Computed values

Compound	System	Theory	Remark	Result
reaction AlH3(N(CH3)3)* → AlH3* + N(CH3)3* on Ir(111) precovered with 2.5 Me-amd per nm²	1.61 nm² cell, Me-amd: N,N'-dimethylacetamidinate	rev-vdW-DF2	the barrier may be too high, as the path starts above the reactants' lowest state	Al-N distance in the transition state (breaking bond) 2.74 Å; magnitude of the transition state's imaginary frequency (rigid slab) 44 cm-1; net Bader charge on the adsorbate in the transition state 0.88 e; zero-point correction to the forward barrier -0.06 eV
reaction AlH3(N(CH3)3)* → AlH3* + N(CH3)3* on Al-terminated θ-CuAl2(001) precovered with 3.3 (Cp) per nm²	periodic surface cell of 1.83 square nanometres	rev-vdW-DF2	the barrier may be far too high, as the path may not begin at the reactant's lowest pose; the saddle has no imaginary mode on a rigid slab; the surface itself rearranges; the layer rearranges into a higher form than its reference, and a lower one may exist; the search may have missed a lower arrangement of the layer	Al-N distance in the transition state (breaking bond) 3.02 Å; net Bader charge on the adsorbate in the transition state -0.38 e; zero-point correction to the forward barrier -0.05 eV
the reaction Al(N(CH3)2)* → Al* + N(CH3)2* on Al-terminated Ni2Al3(10-11)	-	rev-vdW-DF2	-	Al-N distance in the transition state (breaking bond) 2.94 Å; magnitude of the transition state's imaginary frequency (rigid slab) 189 cm-1; net Bader charge on the adsorbate in the transition state -0.64 e; zero-point correction to the forward barrier -0.06 eV
ligand dissociation step Al(N(CH3)2)2L* → Al(N(CH3)2)L* + N(CH3)2* (L = N,N'-dimethylacetamidinate) on Al/Ru-terminated RuAl(110)	Me-amd: N,N'-dimethylacetamidinate	rev-vdW-DF2	-	Al-N distance in the transition state (breaking bond) 2.54 Å; magnitude of the transition state's imaginary frequency (rigid slab) 136 cm-1; net Bader charge on the adsorbate in the transition state -0.08 e; zero-point correction to the forward barrier 0.01 eV